First-principles data

When orthorhombic CdMg3S3Se (Pmm2) is calculated with PBEsol+D3(BJ)-ATM, the atomic volume is 23.3 Å³ per atom.

We ran rVV10 on tetragonal CaHf2Pt2 (I4/mmm) and found that its formation energy per atom is -0.86 eV per atom.

We ran HISS on monoclinic SnF2 (C2/m) and found that its calculated band gap is 3.42 eV.

We ran AM05 on trigonal Cs2BiF6 (P-3m1) (remark: doubtful: the average over energy may be far from the value at the Fermi level itself, and can even change the other way) and found that its DOS within ~0.4 eV of EF is 0.306 states/eV per atom.